Computed values

Q: What does r2SCAN+rVV10 give for the band of the O-H stretch of hydrogen-bonded OH bonded to Si (the higher in wavenumber of 2 such; one mode per cell) at the reacting site after the step Ge-O-H* + HfCl4 → Ge-O-HfCl3* + HCl (earlier: GeCl4 binds at O-H and loses Cl as HCl, then H2O replaces the grafted group's Cl with OH, releasing HCl (three times)) on α-cristobalite SiO2(101) with 4.9 single silanols per nm² (1.6 nm² cell) (remark: such values missed their lab check in r2SCAN+rVV10; the product may have lower forms; rough for a hydrogen-bonded group)?
A: The anharmonic wavenumber estimated from a Morse potential is 3342 cm-1.

Q: What does vdW-DF2 give for EtOH adsorbed on bare Ru(10-10) (coverage 1.09 per nm², intact) (remark: the same calculation in r2SCAN+rVV10 missed its lab check)?
A: The adsorption energy E_ads (negative = exothermic) is -0.77 eV.

Q: What does r2SCAN ΔSCF on r2SCAN+rVV10 geometries give for a C atom (in C5HF6O2; bonded to 3 F and C; one of 2 alike) of reacted hexafluoroacetylacetone (enol) (split into C5HF6O2 (on Hf) and H (on O)) on HfO2(001) (monoclinic, aminated, 3.8 bridging NH2 + 3.8 bridging OH per nm²) (coverage 0.95 per nm²) (remark: its lab check passed, but had no case like this; the surface is metastable, as it has a lower form; other products may be lower; less sure, as electrons probably drifted into a level that the hole pulls down)?
A: The C 1s core-level binding energy (CLBE, from the surface's pre-adsorption vacuum level, aligned to one measured peak) is 296.79 eV.

Task: estimate the transition-state theory on HSE06-D3(BJ)//r2SCAN+rVV10 with a ωB97M-V cluster correction result for the etch step H(g) → H (on the site's own Si), with the surface's Si-Si (the named bond) parted (the first reaction of H• near the Si-Si back bond of (*Si)2SiCl2; once the site has reacted with 1 Cl2) on Si(111) terminated with one Cl per outermost Si atom (1.15 nm² cell) (remark: r2SCAN+rVV10 missed its lab check on barriers; an adsorbed atom starts beneath the surface; another bond may react more easily; includes the strain of a crowded layer; semilocal DFT tends to lower or remove radicals' barriers).
Answer: log10 of the rate per vacant site in s⁻¹ for barrier crossing from the gas phase, 1 Torr and 25 °C 0.5, log10 of the rate per vacant site in s⁻¹ for barrier crossing from the gas phase, 1 Torr and 250 °C 2.6 and log10 of the rate per vacant site in s⁻¹ for barrier crossing from the gas phase, 1 Torr and 600 °C 3.7

Q: What does HISS give for an O vacancy with added 2 H near the interface of amorphous La2O3 on amorphous SiO2 (1.8 Å into the amorphous La2O3 from interface 1) (remark: one site in one model; the defect moves or rebonds away from this site; a lower structure may be missing; includes a wider rearrangement of the stack; not checked against measurements)?
A: The −ΔE for the capture of 2 free H atoms, with q = +2 before and after capture is 5.03 eV.

Q: What does r2SCAN+rVV10 give for the band of the O-H stretch of hydrogen-bonded OH bonded to Si (2 modes per cell) at the reacting site before the step O-H* + SiMe3(NMe2) → O-SiMe3* + HNMe2 on OH/NH-terminated β-Si3N4(0001) (6.0 OH nm⁻², 6.0 NH nm⁻²) (1.5 nm² cell) (remark: such values missed their lab check in r2SCAN+rVV10)?
A: The minimum harmonic wavenumber among the band's modes is 3607 cm-1, the harmonic wavenumber of the highest mode in the band is 3615 cm-1, the harmonic wavenumber for polarization perpendicular to the surface is 3607 cm-1 and the harmonic vibrational frequency (E ∥ surface) is 3613 cm-1.

Q: What does HSE06 on r2SCAN+rVV10 geometries give for polar o-ZrO2 co-doped on the cation sublattice with Sr (3.12%) and Ta (6.25%) (stress-free, one quasi-random Zr29Ta2SrO64 cell, uniform polarization reversal with the polar and spacer layers swapping roles)?
A: The calculated band gap (at the transition state) is 5.50 eV.

Q: What does binary-encounter-Bethe (BEB) theory on G0W0 levels//ωB97X-D3(BJ) give for gaseous RhCl(CO) (name: carbonylchlororhodium) (remark: not checked against measurements; a ground state's spin is unsure)?
A: The 10 eV total electron ionisation (EI) cross-section is 0.0323 Å², the 12 eV total electron ionisation (EI) cross-section is 0.727 Å², the 15 eV total electron ionisation (EI) cross-section is 2.44 Å², the 20 eV total electron ionisation (EI) cross-section is 5.01 Å², the 30 eV total electron ionisation (EI) cross-section is 8.70 Å² and the 50 eV total electron ionisation (EI) cross-section is 11.7 Å².

Task: estimate the r2SCAN+rVV10 on rescaled rev-vdW-DF2 geometries result for subsurface interstitial H under the Mo(100) surface (1.3 H atoms/nm², most stable site 2.15 to 4.3 Å deep) (remark: the same calculation in rev-vdW-DF2 missed its lab check on pure metals).
Answer: ΔE relative to on-surface H 1.26 eV

Task: estimate the r2SCAN ΔSCF result for a Ga atom (with a share of the trapped electrons; neighbours O at 1.90, 1.91 and 1.92 Å; nearest metal In at 2.68 Å; 2.62 Å from the defect) at an O vacancy holding one H (charge -1; as H on metal; the missing O was bonded to 3 Ga; nearest metals Ga at 2.0 Å, Ga at 2.0 Å, Ga at 2.6 Å, In at 3.2 Å and Ga at 3.3 Å) in indium gallium oxide (amorphous, 1 In per 2 Ga) (remark: not checked against measurements; a learned potential made the glass; metals trap two of the electrons, and in HSE06 such forms are almost never as stable as charge +1; without the cell's charged background, about 0.2 eV higher per unit of positive charge).
Answer: Ga 2p XPS binding energy shift vs. the mean over Ga atoms in the defect-free film -0.78 eV

Task: estimate the PBEsol result for polar o-ZrO2 co-doped on the cation sublattice with Y (6.25%) and V (6.25%) (stress-free, one quasi-random Zr28Y2V2O64 cell, uniform polarization reversal through the tetragonal structure) (remark: the same calculation in r2SCAN+rVV10 missed its lab check; probably an upper bound; real films switch at far lower fields).
Answer: homogeneous-switching coercive field from the path's steepest slope, forward 9.7 MV/cm and backward-switching intrinsic Ec, from the steepest gradient of the energy–polarization path 10.2 MV/cm

Q: What does harmonic transition-state theory on r2SCAN+rVV10//rev-vdW-DF2 give for the formation of COOH* and H* from HCOOH* on the Ir(111) slab with Cp preadsorbed at a surface density of 1.9 nm⁻² (1.61 nm² cell) (remark: the same calculation in rev-vdW-DF2 missed its lab check on clean surfaces' barriers; the layer has a lower arrangement that the search missed; any barrier to entering the layer is left out)?
A: The log10 of the reactive sticking coefficient at 300 °C, neglecting site blocking by the layer is -0.6.